(010) InPdPt surface (No. 12), 4.1 Å thick layer by BLYP (remark: doubtful) → density of states within about 0.2 eV of the Fermi level 0.674 states/eV per atom
(100) D023 Al$_{3}$Zr surface (No. 139), 4.0 Å thick layer by DFT-LDA → density of states within about 0.2 eV of the Fermi level 0.644 states/eV per atom
Fe2Co4CGe2, (101) film, about 12 Å thick ({111} on the underlying cubic axes), with Ir for the outermost Co by GGA-PBEsol → density of states within about 0.2 eV of the Fermi level 0.881 states/eV per atom, spin polarisation near the Fermi level -12.96 %, largest spin moment on one atom 2.119 μB
(110) Cu$_{5}$ScY$_{4}$ surface (No. 123), 4.8 Å thick layer by GGA-PBEsol (remark: doubtful) → density of states within about 0.2 eV of the Fermi level 1.061 states/eV per atom
(0001) Co$_{3}$Fe$_{2}$ surface (No. 166), 12.1 Å thick layer by DFT-LDA → density of states within about 0.2 eV of the Fermi level 0.989 states/eV per atom, spin polarisation near the Fermi level -64.72 %, largest spin moment on one atom 2.603 μB, magnetocrystalline anisotropy (positive for an easy axis) 0.048 meV/atom, orbital moment of the most magnetic element 0.055 μB
CuAg$_{8}$ (No. 148) by r²SCAN → density of states within about 0.2 eV of the Fermi level 0.271 states/eV per atom
Mn3P (Cmcm) by r²SCAN (remark: not the ground state) → density of states within about 0.2 eV of the Fermi level 0.626 states/eV per atom, spin polarisation near the Fermi level -12.67 %, largest spin moment on one atom 3.591 μB
(100) RhFeSrAs$_{2}$ surface (No. 119), 4.0 Å thick layer by r2SCAN+rVV10 (remark: doubtful) → density of states within about 0.2 eV of the Fermi level 0.580 states/eV per atom, spin polarisation near the Fermi level -34.35 %
AlAg$_{3}$Au$_{4}$ (No. 123) by rMS-RPBEl → density of states within about 0.2 eV of the Fermi level 0.271 states/eV per atom
ReO3 (P6/mmm), (10-10) surface, 12.3 Å film by OFR2 → density of states within about 0.2 eV of the Fermi level 0.260 states/eV per atom
(100) SnScSr surface (No. 129), 4.8 Å thick layer by WC → density of states within about 0.2 eV of the Fermi level 1.794 states/eV per atom
PdCo$_{4}$Sc$_{5}$ (No. 123) by r2SCAN+rVV10 → density of states within about 0.2 eV of the Fermi level 0.572 states/eV per atom
(001) Al$_{3}$Ru$_{6}$Nb$_{2}$Ti surface (No. 71), 19.4 Å thick layer by r²SCAN → density of states within about 0.2 eV of the Fermi level 0.368 states/eV per atom
(11-20) Al$_{2}$C surface (No. 164), 4.6 Å thick layer by MVS → density of states within about 0.2 eV of the Fermi level 0.327 states/eV per atom
Al$_{4}$Ag$_{2}$La$_{3}$, (001)-cut slab, thickness ≈ 8 Å, indices referred to the ordered cell, Mg substituted for the outermost Al by DFT-LDA → density of states within about 0.2 eV of the Fermi level 1.025 states/eV per atom
(100) TiNb$_{2}$HfO$_{8}$ surface (No. 44), 10.1 Å thick layer by r²SCAN → density of states within about 0.2 eV of the Fermi level 0.438 states/eV per atom
Bi3Se3O (P63/m), (0001) surface, 9.0 Å film by r²SCAN → density of states within about 0.2 eV of the Fermi level 0.278 states/eV per atom
(110) W$_{3}$GeSi$_{5}$ surface (No. 107), 9.1 Å thick layer by r2SCAN+SOC → density of states within about 0.2 eV of the Fermi level 0.438 states/eV per atom
(100) VTi$_{2}$Ge$_{2}$ surface (No. 127), 13.1 Å thick layer by r²SCAN → density of states within about 0.2 eV of the Fermi level 0.607 states/eV per atom, spin polarisation near the Fermi level -35.56 %, largest spin moment on one atom 2.169 μB
(110) Ag$_{5}$La$_{4}$Ca surface (No. 123), 7.8 Å thick layer by HSE → density of states within about 0.2 eV of the Fermi level 0.740 states/eV per atom
(11-20) CoIr$_{3}$ surface (No. 166), 4.0 Å thick layer by BEEF-vdW → density of states within about 0.2 eV of the Fermi level 1.390 states/eV per atom, spin polarisation near the Fermi level 5.28 %, largest spin moment on one atom 1.834 μB
(110) Zr$_{6}$C$_{3}$O$_{2}$ surface (No. 12), 14.1 Å thick layer by BEEF-vdW → density of states within about 0.2 eV of the Fermi level 0.472 states/eV per atom
(010) PdIrSi$_{2}$ surface (No. 11), 3.5 Å thick layer by r²SCAN → density of states within about 0.2 eV of the Fermi level 0.478 states/eV per atom
InFeTi$_{2}$, (110)-cut slab, thickness ≈ 8 Å, indices referred to the ordered cell, Ga substituted for the outermost In by SCAN+rVV10 → density of states within about 0.2 eV of the Fermi level 0.918 states/eV per atom
TiInAgS$_{3}$, (010)-cut slab, thickness ≈ 8 Å, indices referred to the ordered cell, Tl substituted for the outermost In by DFT-LDA → density of states within about 0.2 eV of the Fermi level 0.171 states/eV per atom
(11-20) Cu$_{2}$Ag$_{3}$Co surface (No. 156), 5.4 Å thick layer by GGA-PBEsol → density of states within about 0.2 eV of the Fermi level 0.482 states/eV per atom, largest spin moment on one atom 1.818 μB
PdPtTe$_{3}$Se (No. 156), free-standing 2D crystal, thickness of 3 layers by rVV10 → density of states within about 0.2 eV of the Fermi level 0.485 states/eV per atom
(100) Zn$_{2}$Rh$_{2}$Y surface (No. 127), 18.0 Å thick layer by r2SCAN-L → density of states within about 0.2 eV of the Fermi level 0.391 states/eV per atom
(10-10) GaAg$_{2}$AuLa$_{4}$ surface (No. 166), 7.6 Å thick layer by SG4 → density of states within about 0.2 eV of the Fermi level 1.130 states/eV per atom
(001) InPt$_{6}$Mg$_{5}$ surface (No. 71), 6.3 Å thick layer by GGA-PBEsol → density of states within about 0.2 eV of the Fermi level 0.363 states/eV per atom
(100) CuY$_{2}$Mg$_{2}$ surface (No. 72), 12.7 Å thick layer by GGA-PBEsol → density of states within about 0.2 eV of the Fermi level 0.942 states/eV per atom
NiCuO$_{2}$, (100)-cut slab, thickness ≈ 7 Å, indices referred to the ordered cell, Na substituted for the outermost Cu by BEEF-vdW → density of states within about 0.2 eV of the Fermi level 0.530 states/eV per atom, spin polarisation near the Fermi level -52.94 %, largest spin moment on one atom 0.353 μB